We ran HSE06 hybrid DFT on Ag2Sb2Se5S (space group Cm) (remark: doubtful: it includes the strain energy of another functional's geometry) and found that its energy of mixing from AgSbSe3 and AgSbS3 in the C2/m structure is -1.373 meV/atom.